Calculated properties

| compound | functional | remark | bond dissociation energy at 0 K [eV] |
|---|---|---|---|
| the gas-phase dissociation ScCp2(SH) → ScCp(SH) + Cp | PBE0-D3(BJ)//ωB97X-D3(BJ) | not checked against measurements | 4.27 |
| gas-phase dissociation NbCl4(NEtMe) → NbCl3(NEtMe) + Cl | B2GP-PLYP-D3(BJ)//ωB97X-D3(BJ) | not checked against measurements | 3.18 |
| the gas-phase dissociation Mg(EtCp)F → MgF + EtCp | CCSD(T)//ωB97X-D3(BJ) | not checked against measurements | 3.53 |
| the gas-phase dissociation As(NEtMe)2(OH) → As(NEtMe)(OH) + NEtMe | r2SCAN-D4//ωB97X-D3(BJ) | not checked against measurements | 2.29 |